{"compound": "fluorinated bixbyite In2O3(111), with 3.4 F per nm²", "system": "reaction In* + 3 F* + NH3(g) → In vacancy + InF3(NH3)(g) at a top In atom (originally bonded to 3 O and 3 F), 1.78 nm² cell", "method": "rev-vdW-DF2//r2SCAN+rVV10", "remark": "not checked against measurements", "energy change of the overall reaction per etched atom [eV]": 4.14}
{"compound": "(01-12) face of α-AlF3 after addition of one AlF3 formula unit", "system": "reaction Al* + 3 F* + 2 HI(g) → AlFI2(g) + 2 HF(g) at the added Al atom (originally bonded to 5 F), 1.92 nm² cell", "method": "rev-vdW-DF2//r2SCAN+rVV10", "remark": "r2SCAN+rVV10 missed its lab check on which materials etch", "energy change of the overall reaction per etched atom [eV]": 3.54}
{"compound": "uncovered monoclinic HfO2 (-111)", "system": "reaction Hf* + 4 iPrOH(g) → Hf vacancy holding 4 H + Hf(OiPr)4(g) at a top Hf atom (originally bonded to 6 O), 1.31 nm² cell", "method": "HSE06-D3(BJ)//r2SCAN+rVV10", "remark": "r2SCAN+rVV10 missed its lab check on which materials etch; the last uptake includes an O atom's return to its site", "energy change of the overall reaction per etched atom [eV]": -0.56}
{"compound": "amorphous Al2O3 with 7.2 F/nm²", "system": "reaction Al* + 3 F* + 3 CH3OH(g) → Al vacancy + Al(OCH3)3(g) + 3 HF(g) at a top Al atom (originally bonded to 2 O and 2 F), 1.11 nm² cell", "method": "RPBE//r2SCAN+rVV10", "remark": "r2SCAN+rVV10 missed its lab check on which materials etch; one patch of a glass that a learned potential made; the surface is metastable, as it has a lower form", "energy change of the overall reaction per etched atom [eV]": 3.42}
{"compound": "a-HfF4", "system": "reaction Hf* + 4 F* + 2 SiI4(g) → Hf vacancy + HfF2I2(g) + 2 SiFI3(g) at a top Hf atom (originally bonded to 6 F), 1.39 nm² cell", "method": "rev-vdW-DF2//r2SCAN+rVV10", "remark": "r2SCAN+rVV10 missed its lab check on which materials etch; one site of one small amorphous model", "energy change of the overall reaction per etched atom [eV]": 1.95}
{"compound": "bulk YF3", "space_group": "Pnma", "system": "etch reaction YF3(s) + 2 CH4(g) → YF(CH3)2(g) + 2 HF(g)", "method": "ωB97M-V//r2SCAN+rVV10", "remark": "only r2SCAN+rVV10 has a lab check's verdict", "energy change of the overall reaction per etched atom [eV]": 10.24}
{"compound": "(110) surface of CuI", "system": "reaction Cu* + I* + HNMe2(g) → Cu vacancy + Cu(NMe2)(g) + HI(g) at a top Cu atom (originally bonded to 3 I), 1.52 nm² cell", "method": "HSE06-D3(BJ)//r2SCAN+rVV10", "remark": "r2SCAN+rVV10 missed its lab check on which materials etch; includes a rearrangement of the surface; the vacancy's form may be peculiar to r2SCAN+rVV10", "energy change of the overall reaction per etched atom [eV]": 6.52}
{"compound": "NiCl2(s)", "space_group": "R-3m", "system": "etch reaction NiCl2(s) + 2 CF3COOH(g) → Ni(CF3COO)2(g) + 2 HCl(g)", "method": "ωB97M-V//r2SCAN+rVV10", "remark": "only r2SCAN+rVV10 has a lab check's verdict; another spin state is close in energy", "energy change of the overall reaction per etched atom [eV]": 2.94}
{"compound": "a-ZrF4", "system": "reaction Zr* + 4 F* + 2 SiCl4(g) → Zr vacancy + ZrF2Cl2(g) + 2 SiFCl3(g) at a top Zr atom (originally bonded to 6 F), 1.39 nm² cell", "method": "RPBE//r2SCAN+rVV10", "remark": "r2SCAN+rVV10 missed its lab check on which materials etch; one site of one small amorphous model", "energy change of the overall reaction per etched atom [eV]": 0.89}
{"compound": "bulk HfF4", "space_group": "C2/c", "system": "etch reaction HfF4(s) + 3 HCl(g) → HfFCl3(g) + 3 HF(g)", "method": "r2SCAN+rVV10", "energy change of the overall reaction per etched atom [eV]": 3.29}
{"compound": "clean β-Ga2O3(010)", "system": "reaction Ga* + 3 HCl(g) + NH3(g) → Ga vacancy holding 3 H + GaCl3(NH3)(g) at a top Ga atom (originally bonded to 3 O), 1.37 nm² cell", "method": "RPBE//r2SCAN+rVV10", "remark": "not checked against measurements; the surface is metastable, as it has a lower form", "energy change of the overall reaction per etched atom [eV]": -4.98}
{"compound": "crystalline Co", "space_group": "P63/mmc", "system": "etch reaction Co(s) + PF3(g) → Co(PF3)(g)", "method": "rev-vdW-DF2//r2SCAN+rVV10", "remark": "only r2SCAN+rVV10 has a lab check's verdict; another spin state is close in energy", "energy change of the overall reaction per etched atom [eV]": 3.68}
{"compound": "F-covered monoclinic ZrO2(-111), 18.0 F atoms/nm²", "system": "reaction Zr* + 4 F* + 3 SiCl4(g) → Zr vacancy + ZrFCl3(g) + 3 SiFCl3(g) at a top Zr atom (originally bonded to already come out onto the surface, 6.4 Å from its site, and has 6 F), in a rebuilt form of the surface, 1.33 nm² cell", "method": "rev-vdW-DF2//r2SCAN+rVV10", "remark": "r2SCAN+rVV10 missed its lab check on which materials etch; the surface has many rebuilt forms, and lower ones may exist; the surface is metastable, as it has a lower form", "energy change of the overall reaction per etched atom [eV]": 1.25}
{"compound": "LaF3(s)", "space_group": "P-3c1", "system": "etch reaction LaF3(s) + 3 CH4(g) → La(CH3)3(g) + 3 HF(g)", "method": "RPBE//r2SCAN+rVV10", "remark": "only r2SCAN+rVV10 has a lab check's verdict", "energy change of the overall reaction per etched atom [eV]": 10.76}
{"compound": "fivefold site of GaF3(01-12)", "system": "reaction Ga* + 3 F* + H(Me2amd)(g) → Ga vacancy + GaF2(Me2amd)(g) + HF(g) (Me2amd = N,N'-dimethylacetamidinate) at a top Ga atom (originally bonded to 5 F), 2.01 nm² cell", "method": "ωB97M-V//r2SCAN+rVV10", "remark": "r2SCAN+rVV10 missed its lab check on which materials etch", "energy change of the overall reaction per etched atom [eV]": 3.82}
{"compound": "ZnCl2(s)", "space_group": "Pna21", "system": "etch reaction ZnCl2(s) + 2 PMe3(g) → ZnCl2(PMe3)2(g)", "method": "HSE06-D3(BJ)//r2SCAN+rVV10", "remark": "only r2SCAN+rVV10 has a lab check's verdict", "energy change of the overall reaction per etched atom [eV]": -0.57}